Computed values

Task: estimate the DFT (r2SCAN) result for an O atom (of a hydroxyl; neighbours Ga at 1.92 Å (which has 5 O), Zn at 2.01 Å (4 O), In at 2.50 Å (5 O); H at 0.971 Å; 0.97 Å from the defect) at interstitial H (charge -1; as a hydroxyl; nearest metals Zn at 2.4 Å, Ga at 2.4 Å, Ga at 2.5 Å, In at 2.7 Å and Zn at 2.7 Å) in amorphous InGaZnO$_{4}$ generated with a cooling rate of 270 K/ps (remark: not checked against measurements; a learned potential made the glass; the structure isn't a minimum in HSE06; it may ionize in a larger cell; metals trap two of the electrons, and in HSE06 such forms are almost never as stable as charge +1; without the cell's charged background, about 0.2 eV higher per unit of positive charge; with the core hole its sign may differ).
Answer: initial-state chemical shift of the O 1s binding energy from its mean in the defect-free film 0.99 eV and initial-state contribution to the O 1s binding energy shift, referenced to the same atom with no defect present 1.25 eV